## rhombohedral GdTi6Sn4 (0001) surface in R-3m, rhombohedral, Sn-terminated, with 3 Ti beneath
r2SCAN results
work function: 4.66 eV

## orthorhombic HfP2 (210) surface in Pnma, orthorhombic, Hf-terminated, with 2 P beneath
r2SCAN results
work function: 4.34 eV

## hexagonal La5Pb3 (0001) surface in P6_3/mcm, hexagonal, La3Pb3-terminated, with 2 La beneath
r2SCAN results
work function: 3.38 eV

## orthorhombic Ti3InN (110) surface in Cmmm, orthorhombic, Ti-terminated, with InN beneath
r2SCAN results
work function: 3.96 eV

## C15 LuRh2 (100) surface, terminated by a half-occupied layer of Lu, with 2 Rh beneath
r2SCAN results
work function: 3.80 eV

## tetragonal SrPdSn3 (101) surface in I4mm, tetragonal, terminated by a half-occupied layer of Sr, with Sn and Pd beneath
r2SCAN results
work function: 3.05 eV

## Sc2Mg2PtAuZn2 in P-4m2, (100) surface, ending in ScMgAuZn over ScMgPtZn
r2SCAN results
work function: 3.86 eV

## Ca5MgIn4 in P4/mmm, (110) surface, ending in Ca5MgIn4 over Ca5MgIn4
r2SCAN results
work function: 3.13 eV